## Pb2Zn3S2Se3 [Imm2]
WC results
calculated band gap: 0.2 eV